rutile SnO2 in P42/mnm, Al on Sn's site next to Ga on Sn's site, charge -1, spin 1/2, about Cs symmetry, nucleus: Sn with 6 O at 2.04 to 2.11 Å, 3.6 Å from the atom with the most spin by HSE (remark: the isotropic part lacks core polarization) → isotropic ¹¹⁹Sn hyperfine coupling a 13.7 MHz, axial ¹¹⁹Sn hyperfine coupling b (A∥ = a + 2b) -0.50 MHz
Ta2O5 (amorphous, 4.7 surface OH per nm²), O atom (in C6H19N3OTa; bonded to H and Ta; accepting an H bond from O, donating an H bond to O) of the adsorbed product of the step O-Ta(NMe2)4* + H2O → O-Ta(NMe2)3(OH)* + HNMe2 (earlier: Ta(NMe2)5 binds at O-H and loses NMe2 as HNMe2), coverage = 0.79/nm2 by r2SCAN on r2SCAN+rVV10 geometries (remark: one small patch, and a learned potential made the glass; the surface is metastable, as it has a lower form; the product may have lower forms) → Bader charge of O (ground state) -1.27 e, Bader charge of O (with the core hole, counting its charge) -0.79 e, adsorbate's gain of Bader electrons with the core hole (which overstates the charge transfer) 0.17
amorphous In-Zn oxide (In:Zn = 1:2), Zn atom (bonded to 4 O; 3.31 Å from the defect) at an O vacancy (charge 0; the missing O was bonded to 1 In and 3 Zn; nearest metals Zn at 1.7 Å, Zn at 1.8 Å, In at 2.2 Å, Zn at 2.7 Å and In at 3.0 Å) by r²SCAN (remark: such values missed their lab check; a learned potential made the glass; it may ionize in a larger cell; includes a lasting rearrangement of the glass) → quadrupole coupling C_Q of ⁶⁷Zn 7.3 MHz, field-gradient asymmetry η 0.41
amorphous indium-gallium oxide (1:5 In:Ga), O atom (neighbours Ga at 1.87 Å (which has 5 O), Ga at 1.89 Å (4 O), In at 2.26 Å (6 O); 4.05 Å from the defect) at an O vacancy holding one H (charge 0; as H on metal; the missing O was bonded to 1 In and 2 Ga; nearest metals Ga at 1.9 Å, In at 2.2 Å, Ga at 2.3 Å, Ga at 3.1 Å and Ga at 3.5 Å) by LAK on r2SCAN geometries (remark: not checked against measurements; a learned potential made the glass; this form is never the stable one in HSE06) → isotropic ¹⁷O hyperfine coupling -56.8 MHz, principal ¹⁷O hyperfine value (smallest in size) -46.8 MHz, principal ¹⁷O hyperfine value (middle in size) -47.2 MHz, principal ¹⁷O hyperfine value (largest in size) -76.4 MHz
Pca2_1 Hf0.5Zr0.5O2(111) ferroelectric capacitor with Rh(111) electrodes under short-circuit boundary conditions, thickness = 10 cation planes, ordered alloy configuration, misfit strain applied to the fcc Rh electrodes, abrupt interfaces and a single domain assumed, polarization w.r.t. nonpolar cubic fluorite by r2SCAN+rVV10 (remark: not checked against measurements) → out-of-plane polarization in the film's middle as a share of the bulk's 103 %
zincblende ZnSe in #216, Cl_Se-Li_Zn complex, defect charge of 0 by r²SCAN (remark: such values missed their lab check, which had only other elements) → initial-state Zn 2p binding-energy shift from the perfect crystal (mean over 3 atoms 3.1 Å from the defect's centre) 0.29 eV, initial-state Se 3d binding-energy shift from the perfect crystal (mean over 3 atoms 3.2 Å from the defect's centre) -0.52 eV, initial-state Zn 2p binding-energy shift from the perfect crystal (mean over 5 atoms 4.2 Å from the defect's centre) -0.11 eV, initial-state Se 3d binding-energy shift from the perfect crystal (mean over 3 atoms 4.9 Å from the defect's centre) 0.15 eV, initial-state Zn 2p binding-energy shift from the perfect crystal (mean over 2 atoms 5.2 Å from the defect's centre) -0.16 eV
amorphous gallium-zinc oxide (1:2 Ga:Zn), Zn atom (with a share of the trapped electrons; neighbours O at 1.96, 2.01 and 2.16 Å; nearest metal Ga at 2.61 Å; 1.9 Å from the defect) at an O vacancy holding one H (charge -1; as H on metal; the missing O was bonded to 1 Ga and 3 Zn; nearest metals Ga at 1.7 Å, Zn at 1.9 Å, Zn at 2.1 Å, Zn at 2.3 Å and Ga at 3.5 Å) by r²SCAN (remark: not checked against measurements; a learned potential made the glass; metals trap two of the electrons, and in HSE06 such forms are almost never as stable as charge +1; without the cell's charged background, about 0.2 eV higher per unit of positive charge; with the core hole its sign may differ) → initial-state Zn 1s binding-energy shift (relative to its element's mean in the defect-free film) 0.47 eV, initial-state Zn 1s binding-energy shift (relative to the same atom without the defect) 0.18 eV
Si(110), with one H on each top Si atom, after replacing 4.8 H per nm² by I, removal of one surface atom as SiI(g), 1.25 nm² cell by RPBE//r2SCAN+rVV10 (remark: not checked against measurements; an upper bound) → removal energy (at the easiest site found, with any ligands taken from the surface) 3.64 eV
the aqueous oxidation of the Si-H bond of SiH(SiH3)2-H (a cluster model of silicon) by HOCl, 3 further explicit waters, etchant at 1 mol/L, one-step oxidation by LC-ωPBE-D3(BJ)/SMD//B3LYP-D4 (remark: this method missed its lab check; the change with temperature is unreliable; only the oxidant's O transfer was searched, and its Cl transfer may be much faster) → log10 of the Eyring rate per bond in s⁻¹ (80 °C, 1 mol/L of etchant) -12.4
NiAl intermetallic in #221, I diffusing interstitially, at the energy minimum I displaces one Al atom and sits on its lattice site by r2SCAN+rVV10 + harmonic transition-state theory on rescaled r2SCAN geometries and vibrations (remark: not checked against measurements; the lowest interstitial has a host atom off its site, which may take a high barrier to reach; the small cell strains the interstitial, raising its energy; the small cell strains the saddle, raising its energy; one saddle of the network is mostly a move of host atoms, with an assumed prefactor; most of the impurity would be trapped at vacancies, so a measured diffusivity would be lower; reaching this path from the most stable site may cost more) → log10 of the diffusivity in m²/s (100 °C) -17.2, log10 of the diffusivity in m²/s (400 °C) -13.2, log10 of the diffusivity in m²/s (800 °C) -11.4, activation energy of diffusion (Arrhenius slope at 400 °C) 0.66 eV, log10 of the diffusion prefactor D0 in m²/s (400 °C) -8.2
gas-phase dissociative electron attachment e⁻ + NbCl4(OSiMe3) → NbCl3(OSiMe3)⁻ + Cl by r2SCAN-D4//ωB97X-D3(BJ) (remark: not checked against measurements) → thermochemical threshold energy at 0 K 1.65 eV
Ti2CN in #141, F diffusing interstitially, parallel to [001], the direction of highest diffusivity, at equilibrium F replaces one N and pushes it off its site by r2SCAN + harmonic transition-state theory (remark: not checked against measurements; the lowest interstitial has a host atom off its site, which may take a high barrier to reach; in the undisturbed crystal it would dissolve less, bind to vacancies much more strongly and perhaps move faster; most of the impurity would be trapped at vacancies, so a measured diffusivity would be lower; reaching this path from the most stable site may cost more) → log10 of the diffusivity in m²/s (100 °C) -35.7, log10 of the diffusivity in m²/s (400 °C) -23.0, log10 of the diffusivity in m²/s (800 °C) -17.2, activation energy of diffusion (Arrhenius slope at 400 °C) 2.10 eV, log10 of the diffusion prefactor D0 in m²/s (400 °C) -7.3
Si2H6 adsorbed on bare Ti-terminated TiN(111), molecular adsorption, coverage 1.08 nm⁻² by RPBE (remark: the same calculation in r2SCAN+rVV10 missed its lab check; the slab's magnetism is unchecked; at best metastable, as a reacted form is lower in r2SCAN+rVV10) → adsorption energy (negative if bound) -1.09 eV
a 6-atom Sn cluster on a free monolayer of MoS2, with one top S in 16 missing, unreacted with the surface by HSE06+D3(BJ)//r2SCAN+rVV10 (remark: the same calculation in r2SCAN+rVV10 missed its lab check; the flat form isn't level) → energy of the heaped or upright form less the flat-lying form -0.66 eV
otherwise bare GaAs(110), reaction H* + H* → H2(g) (recombinative desorption) at two bonded surface atoms (Al-H and As-H), cell cross-section 1.35 nm² parallel to the surface by transition-state theory on HSE06-D3(BJ)//r2SCAN+rVV10 (remark: r2SCAN+rVV10 missed its lab check on barriers; a higher saddle may lie on the way) → log10 of the rate constant of crossing the barrier in s⁻¹ (400 °C) 3.7, log10 of the rate constant of crossing the barrier in s⁻¹ (550 °C) 5.4, log10 of the rate constant of crossing the barrier in s⁻¹ (700 °C) 6.6
α-cristobalite SiO2(101) with 4.9 Q³ silanols/nm², C atom (in C6H13O3V; bonded to 3 H and C; C-C 1.49 Å; one of 2 alike) of the adsorbed product of the step O-VO(OiPr)2* + H → O-VO(OiPr)(OCMe2)* + H2 (earlier: VO(OiPr)3 binds at O-H and loses OiPr as iPrOH), coverage = 0.61/nm2 by r2SCAN ΔSCF on r2SCAN+rVV10 geometries (remark: its lab check passed, but had no case like this; the product may have lower forms; less sure, as electrons probably drifted into a level that the hole pulls down) → core-level C 1s binding energy (from the vacuum level of the adsorbate-free surface, calibrated to one measured line) 290.88 eV
H2* → 2 H* on Al-terminated RuAl(100) at 5.6 I nm⁻² precoverage, 1.07 nm² of surface per periodic cell by rev-vdW-DF2 → H-H distance in the transition state (breaking bond) 1.08 Å, magnitude of the transition state's imaginary frequency (rigid slab) 1242 cm-1, net Bader charge on the adsorbate in the transition state -0.55 e, zero-point correction to the forward barrier 0.00 eV
ZnSe (F-43m) with I on 1.56% of the Se sites (3.4×10²⁰ cm⁻³), periodic array of neutral dopants, at the undoped r2SCAN lattice, no spin-orbit coupling by LAK on r2SCAN geometries (remark: the same calculation in HSE06 missed its lab check) → calculated change in the band gap (undoped host with as many electrons in jellium) -0.003 eV, rise of the absorption edge (undoped host with as many electrons in jellium) 0.874 eV, optical effective mass (undoped host with as many electrons in jellium) 0.312 m_e, unscreened plasma energy (undoped host with as many electrons in jellium) 1.23 eV
bare Co(0001) slab, Al atom (in CH3Al; bonded to C, and to 3 Co of the surface) of reacted AlMeCl2 (split into CH3Al (on Co) and 2 × Cl (on Co)), coverage = 1.19/nm2 by RPBE ΔSCF on r2SCAN+rVV10 geometries (remark: its lab check passed, but had no case like this; its calibration, in a metal, may not carry over; other products may be lower) → core-level Al 2p3/2 binding energy (from the Fermi level, calibrated to one measured line) 72.50 eV
aqueous-phase oxidation of Si(GeH3)3-GeH3 (a model cluster for SiGe) with H2SO5 at the Si-Ge bond, extra explicit H2O: 3, etchant: 1 M and preassociated, oxidation: single-step by ωB97M-V/C-PCM//B3LYP-D4 (remark: this method missed its lab check) → Gibbs energy of the reactant complex relative to the separated reactants (25 °C) 37.5 kJ/mol, Gibbs energy of the product complex relative to the separated reactants (25 °C) -370.1 kJ/mol
In/V co-substituted rutile TiO2 (1 In and 1 V per 16 f.u., each replacing one Ti), space group Cm, lowest-energy configuration sampled, fully relaxed at zero pressure, a ≤ b in the parent rutile frame by GGA-PBEsol (remark: the same calculation in r2SCAN+rVV10 missed its lab check; the cell is polar, so this may be a frozen ferroelectric's response; undoped rutile TiO2 comes out much too soft) → soft-mode frequency along a 71 cm-1, soft-mode frequency along b 71 cm-1, soft-mode frequency along c 92 cm-1, soft-mode share of the ionic permittivity along a 0.14, soft-mode share of the ionic permittivity along b 0.14, soft-mode share of the ionic permittivity along c 0.31
amorphous ZrF4, reaction Zr* + 4 F* + 3 Ga(NMe2)3(g) → Zr vacancy + ZrF(NMe2)3(g) + 3 GaF(NMe2)2(g) at a top Zr atom (originally bonded to 6 F), simulation cell with a 1.39 nm² cross-section parallel to the surface by ωB97M-V//r2SCAN+rVV10 (remark: r2SCAN+rVV10 missed its lab check on which materials etch; one site of one small amorphous model) → overall reaction energy per atom removed 4.46 eV
In-Ga-Zn oxide (amorphous, 1:1:4 metal atomic ratio), Zn atom (bonded to 4 O; 3.96 Å from the defect) at an O vacancy (charge 0; the missing O was bonded to 1 In and 2 Zn; nearest metals Zn at 1.6 Å, Zn at 1.7 Å, In at 1.8 Å, Zn at 2.8 Å and In at 3.0 Å) by r²SCAN (remark: such values missed their lab check; a learned potential made the glass) → quadrupole coupling C_Q of ⁶⁷Zn -33.2 MHz, field-gradient asymmetry η 0.65
the reaction Si2H6* → 2 SiH3* on Ru(10-15) precovered with 5.9 Si per nm², 1.35 nm² cell by harmonic transition-state theory on RPBE//rev-vdW-DF2 → log10 of the backward rate constant in s⁻¹ (300 °C, per site at unit coverages) -2.3, log10 of the reaction probability per collision from the gas (300 °C) 0.0
C in Fd-3m, Sc on C's site, net spin 1 μB at charge 0 and 0 μB at charge -1 by HISS (remark: such values missed their lab check) → relaxation energy (charge 0, from the geometry of charge -1) 0.45 eV, Huang Rhys factor (charge 0, from the geometry of charge -1) 14, effective phonon energy (charge 0, along the 0/-1 configuration coordinate) 31 meV, relaxation energy (charge -1, from the geometry of charge 0) 0.34 eV, Huang Rhys factor (charge -1, from the geometry of charge 0) 13, effective phonon energy (charge -1, along the 0/-1 configuration coordinate) 27 meV
a Si vacancy near the interface of Si4O5N2 on Si(001), 7.7 Å into the Si from interface 1, at a site bonded to 4 Si by HSE (remark: one site in one model; this method missed its lab check) → isotropic Si-29 hyperfine coupling of the atom with the most spin (charge state -1) -333.4 MHz
cubic Dy2O3, Cr_Dy, Wyckoff 8a site, 6-fold coordinated by O, mean neighbour distance 2.28 Å by r²SCAN → unpaired electrons outside 4f shells (charge +3) 0.0, unpaired electrons outside 4f shells (charge +2) 1, unpaired electrons outside 4f shells (charge +1) 2, unpaired electrons outside 4f shells (charge 0) 3, unpaired electrons outside 4f shells (charge -1) 4
SiH2Cl2 on Ru/Si-terminated RuSi(110) (CsCl type) with 12.3 O/nm² precoverage, 0.97 nm² of surface per periodic cell by optB88-vdW//rev-vdW-DF2 (remark: the same calculation in rev-vdW-DF2 missed its lab check on clean surfaces; the surface itself rearranges; it may split as it lands; the layer has a lower arrangement that the search missed; the search may have missed a lower arrangement of the layer; may include a further rebuilding of the surface) → adsorption energy (negative if bound) -0.55 eV
amorphous gallium-zinc oxide (1:1 Ga:Zn), O atom (bonded to 1 Ga and 3 Zn; 2.92 Å from the defect) at an O vacancy holding one H (charge -1; as H on metal; the missing O was bonded to 1 Ga and 3 Zn; nearest metals Ga at 1.8 Å, Zn at 2.6 Å, Zn at 2.6 Å, Zn at 2.7 Å and Ga at 2.8 Å) by r²SCAN (remark: not checked against measurements; a learned potential made the glass; metals trap two of the electrons; includes a lasting rearrangement of the glass; without the cell's charged background, about 0.2 eV higher per unit of positive charge; with the core hole its sign may differ) → initial-state O 1s binding-energy shift (relative to its element's mean in the defect-free film) 0.72 eV, initial-state O 1s binding-energy shift (relative to the same atom without the defect) -0.21 eV
tungsten carbide (WC) in #187, isolated 1.28 nm thick (0001) slab, 9 atomic layers, W-terminated on both sides, ordered Cl adlayer of 6.8 atoms/nm² on the top surface by r²SCAN → density of states at the Fermi level (per atom of the conductor) 0.233 states/(eV atom)
fluorinated α-Al2O3(0001), with 10.2 F per nm², ligand transfer F* + HI → I* + HF, which hands I to a top Al atom (originally bonded to 2 O and 2 F), 1.37 nm² cell by HSE06-D3(BJ)//r2SCAN+rVV10 (remark: r2SCAN+rVV10 missed its lab check on barriers; a lower path may exist; the starting site has a lower form) → activation barrier (from the adsorbed state) 0.43 eV, transition-state energy (relative to the separated reactants) 0.06 eV, reverse barrier (from the adsorbed products) 0.12 eV
a-GeSe, reaction Ge-Ge + HF → Ge-F + H-Ge of one molecule with one Ge-Ge bond, at a 2.53 Å bond chosen as representative, where the Ge under attack is bound to 2 Se and 2 Ge and the departing Ge to 2 Se and 2 Ge, the latter's back bonds at 95°, 108° and 139° to the bond by r2SCAN+rVV10 (remark: not checked against measurements; a learned potential made the glass) → energy of the molecule beside the bond before it reacts (relative to the free gas and the empty glass) -0.28 eV